[DFT (r2SCAN)] NaAlP2Se6, neutral V_Al in a sheet, supercell size: 40 atoms: electron work function = 6.23 eV
[HISS] Ta8Co (110) (#139), 6.8 Å thick layer: electron work function = 5.11 eV
[v2-sregTM] LaScPt2Ge2 (P-3m1), (10-10) surface, 15.1 Å film: electron work function = 4.70 eV
[DFT (PBEsol)] In2S (10-10) (#157), 17.1 Å thick layer (remark: doubtful): electron work function = 4.08 eV
[DFT (PBEsol)] Sc4Ir2Rh (0001) (#166), 14.6 Å thick layer: electron work function = 2.88 eV
[DFT (PBEsol)] ordered ScSe0.8S0.2 (010) (#71), 8.0 Å thick layer: electron work function = 3.01 eV
[HSEsol] Fe5Si (Cmmm), (010) surface, 17.7 Å film (remark: doubtful): electron work function = 5.13 eV
[hybrid DFT (HSE06)] Mg5Rh6Bi, (010)-cut slab, ~13 Å thick ({110} of the parent cubic lattice): electron work function = 4.24 eV
[DFT (LDA)] NbMo2 (10-10) (#164), 11.6 Å thick layer: electron work function = 3.74 eV
[DFT (LDA)] MgZn2 (C2/c), (001) surface, 12.1 Å film: electron work function = 3.95 eV
[hybrid DFT (HSE06)] HfTiZnGa (100) (#119), 8.2 Å thick layer: electron work function = 4.03 eV
[HISS] Pd13Ni2 (P-1), (100) surface, 9.3 Å film: electron work function = 4.69 eV
[DFT (r2SCAN)] ScAg8 (110) (#139), 6.1 Å thick layer: electron work function = 4.24 eV
[DFT (r2SCAN)] ZrNi2Si, (10-10)-cut slab, thickness ≈ 10 Å, indices referred to the ordered cell, Pt substituted for the outermost Ni: electron work function = 4.02 eV
[hybrid DFT (HSE06)] Ru2CuAl3, (010)-cut slab, approximately 12 Å thick, {110} in cubic notation, with tungsten replacing the outermost ruthenium: electron work function = 4.72 eV
[DFT (PBEsol)] MgHf2S4 (001) (#12), 5.5 Å thick layer: electron work function = 5.30 eV
[DFT (PBEsol)] Hf2Zn3, (001)-cut slab, roughly 8 angstroms thick: electron work function = 4.38 eV
[DFT (PBEsol)] CoNiCu2 (P3m1), (11-20) surface, 6.2 Å film: electron work function = 4.55 eV
[DFT (LDA)] SrCaAg (I4mm), (100) surface, 3.8 Å film (remark: doubtful: the cells may differ in a second way, such as a distortion that only some of them made, so their differences needn't come from the stated change): electron work function = 2.34 eV
[DFT (r2SCAN)] Ir5Rh4 (001) (#71), 11.4 Å thick layer: electron work function = 5.53 eV
[DFT (PBEsol)] Pd4NiIn5 (101) (#123), 12.6 Å thick layer: electron work function = 4.48 eV
[EV93] Zr4CuGa (P4/mcc), (101) surface, 6.1 Å film: electron work function = 3.11 eV
[SG4] InAu2SbBi2, (11-20)-cut slab, ~9 Å thick, indexed on the ordered crystal's axes: electron work function = 4.13 eV
[hybrid DFT (HSE06)] Mg4Pt2InAl (11-20) (#187), 6.7 Å thick layer: electron work function = 4.09 eV